When the etch step (*Ge)GeBr3 → *GeBr + GeBr2(g) (GeBr2 leaving; once the site has reacted with 2 HBr) on H-terminated Ge(100)-(2×1) (one H per dimer atom) (A_cell = 1.28 nm²) is calculated with r2SCAN+rVV10 (remark: may include the relief of strain in an etched pit), the zero-point contribution to the reaction energy, to separated products is -0.03 eV.

When the reaction Si-O + H2 → Si-H + H-O of one molecule with one Si-O bond in amorphous La2Si2O7 (at one 1.61 Å bond picked as typical, with the attacked Si bonded to 4 O, and the leaving O to 1 Si and 2 La at angles of 100° and 143° to the bond) is calculated with r2SCAN+rVV10 (remark: a learned potential made the glass; other bonds change too; the attacked bond doesn't fully break), the ΔE_ZPE for the reaction (starting from the free gas and the empty glass) is 0.22 eV.

We ran r2SCAN+rVV10 on the etch step (*N)SiF3 + HF(g) + H2O(g) → *NH + H2O(g) + SiF4(g) (HF breaking the last Si-N back bond, with H2O as the proton's relay; once the site has reacted with 2 HF) on amorphous Si3N4 substrate covered with NH2 at 4.3 per nm² and NH at 4.3 per nm² (Si site with initial Si-F bond lengths of 1.58, 1.58 and 1.58 Å and Si-N of 1.67 Å, cleavage of the 1.67 Å bond, 1.16 nm² surface cell) (remark: its edge-sharing tetrahedra may be unusually reactive; one patch of a glass that a learned potential made; one site of one small amorphous model; the surface is metastable, as it has a lower form) and found that its ΔE_ZPE (separated reactants → separated products) is 0.08 eV.

We ran r2SCAN+rVV10 on the reaction Se-Se + HF → Se-F + H-Se of one molecule with one Se-Se bond in glassy As2Se3 (at one 2.35 Å bond picked for a low transition state, for a low product and as typical, with the attacked Se bonded to 1 Se and 1 As, and the leaving Se to 1 Se and 1 As at an angle of 101° to the bond) (remark: a learned potential made the glass; other bonds change too; the attacked bond doesn't fully break) and found that its ΔE_ZPE for the reaction (starting from the free gas and the empty glass) is -0.02 eV.